{"formula": "amorphous Al₂O₃ bearing 7.2 OH groups per square nanometer", "case": "Br atom (bonded to Ti; one of 2 alike) of intact adsorbed TiBr4, coverage 0.90 per nm²", "xc": "r2SCAN on r2SCAN+rVV10 geometries", "remark": "one small patch, and a learned potential made the glass; the surface is metastable, as it has a lower form; partly dissociated, with a bond stretched by over 18%; a bond of the surface opens", "Br Bader charge (ground state) [e]": -0.51, "q_Bader(Br) with the core hole (hole charge included) [e]": 0.10, "ΔN_Bader of the adsorbate (core-hole state minus ground state, overestimates charge transfer)": 0.22, "range of initial-state Br 3d5/2 core-level shifts among like atoms (max − min) [eV]": 0.07}
{"formula": "bare β-Si3N4(0001)", "case": "Br atom (bonded to H, and to Si of the surface) of intact adsorbed HBr, coverage 0.67 per nm²", "xc": "r2SCAN on r2SCAN+rVV10 geometries", "remark": "the surface is metastable, as it has a lower form; at best metastable, as a reacted form is lower", "Br Bader charge (ground state) [e]": -0.07, "q_Bader(Br) with the core hole (hole charge included) [e]": 0.37, "ΔN_Bader of the adsorbate (core-hole state minus ground state, overestimates charge transfer)": 0.29}